[r2SCAN] wz-GaN, single-domain (0001) epitaxial film, +3% in-plane biaxial strain (remark: not checked against measurements): elastic constant C11 = 307 GPa, elastic constant C12 = 87 GPa, elastic constant C13 = 83 GPa, elastic constant C33 = 340 GPa, elastic constant C44 = 101 GPa
[PBEsol] polar orthorhombic (Pca21) HfO2 with C on 6.25% of the cation sites, stress-free, one quasi-random Hf30C2O64 cell, single domain, axis 1 the long one and 3 along the polarization as counted from fluorite (remark: not checked against measurements): elastic constant C11 = 350 GPa, elastic constant C22 = 358 GPa, elastic constant C33 = 372 GPa, elastic constant C23 = 124 GPa, elastic constant C13 = 114 GPa, elastic constant C12 = 130 GPa
[LDA] wurtzite GaN doped with 50% Sc on the cation sites, (0001) film, +3% biaxial strain, one Ga24Sc24N48 SQS, single-domain (remark: not checked against measurements): elastic constant C11 = 258 GPa, elastic constant C12 = 155 GPa, elastic constant C13 = 127 GPa, elastic constant C33 = 128 GPa, elastic constant C44 = 105 GPa
[LDA] polar orthorhombic ZrO2 whose cation sites are 6.25% Al and 6.25% Ga, with 3.12% of the O sites vacant to compensate, stress-free, one Zr28Al2Ga2O62 SQS, monodomain, 1 = long axis, 3 = polarization direction with fluorite as the nonpolar reference (remark: not checked against measurements; the polar phase is strongly distorted): elastic constant C11 = 306 GPa, elastic constant C22 = 375 GPa, elastic constant C33 = 371 GPa, elastic constant C23 = 135 GPa, elastic constant C13 = 112 GPa, elastic constant C12 = 131 GPa
[HSE06] polar orthorhombic (Pca21) HfO2 with Ca on 6.25% of the cation sites and compensating vacancies on 3.12% of the O sites, stress-free, one quasi-random Hf30Ca2O62 cell, single domain, axis 1 the long one and 3 along the polarization as counted from fluorite (remark: not checked against measurements): elastic constant C11 = 345 GPa, elastic constant C22 = 384 GPa, elastic constant C33 = 390 GPa, elastic constant C23 = 127 GPa, elastic constant C13 = 105 GPa, elastic constant C12 = 135 GPa
[PBEsol] wurtzite GaN alloyed with Be and Sn at 16.7% and 16.7% of the cation sites, respectively, fully relaxed, single Ga32Be8Sn8N48 SQS, single domain (remark: not checked against measurements): elastic constant C11 = 318 GPa, elastic constant C12 = 118 GPa, elastic constant C13 = 91 GPa, elastic constant C33 = 342 GPa, elastic constant C44 = 85 GPa
[r2SCAN] polar orthorhombic (Pca21) ZrO2, monodomain (101) film at a biaxial strain of -2%, Voigt axes set with 1 on the long axis and 3 on the polarization vector counted from the fluorite structure (remark: not checked against measurements): elastic constant C11 = 398 GPa, elastic constant C22 = 377 GPa, elastic constant C33 = 381 GPa, elastic constant C23 = 130 GPa, elastic constant C13 = 119 GPa, elastic constant C12 = 167 GPa
[PBEsol] wurtzite AlN, (0001) film at -3% biaxial strain, single domain (remark: not checked against measurements): elastic constant C11 = 433 GPa, elastic constant C12 = 181 GPa, elastic constant C13 = 112 GPa, elastic constant C33 = 441 GPa, elastic constant C44 = 98 GPa
[r2SCAN+rVV10] polar orthorhombic (Pca21) HfO2 with Ca on 3.12% of the cation sites and compensating vacancies on 1.56% of the O sites, (001) film at 0% biaxial strain, one quasi-random Hf31CaO63 cell, single domain, axis 1 the long one and 3 along the polarization as counted from fluorite (remark: not checked against measurements): elastic constant C11 = 395 GPa, elastic constant C22 = 400 GPa, elastic constant C33 = 397 GPa, elastic constant C23 = 131 GPa, elastic constant C13 = 120 GPa, elastic constant C12 = 154 GPa
[r2SCAN] wz-ZnO, single-domain (0001) epitaxial film, -3% in-plane biaxial strain (remark: not checked against measurements): elastic constant C11 = 215 GPa, elastic constant C12 = 139 GPa, elastic constant C13 = 128 GPa, elastic constant C33 = 286 GPa, elastic constant C44 = 31 GPa
[r2SCAN+rVV10] wurtzite AlN alloyed with Mg and Zr at 4.17% and 4.17% of the cation sites, respectively, fully relaxed, single Al44Mg2Zr2N48 SQS, single domain (remark: not checked against measurements): elastic constant C11 = 379 GPa, elastic constant C12 = 141 GPa, elastic constant C13 = 114 GPa, elastic constant C33 = 341 GPa, elastic constant C44 = 115 GPa
[PBEsol] wurtzite AlN alloyed with Mg and Ta at 25% and 12.5% of the cation sites, respectively, (0001) film, -1% biaxial strain, one Al30Mg12Ta6N48 SQS, single-domain (remark: not checked against measurements): elastic constant C11 = 296 GPa, elastic constant C12 = 134 GPa, elastic constant C13 = 111 GPa, elastic constant C33 = 237 GPa, elastic constant C44 = 81 GPa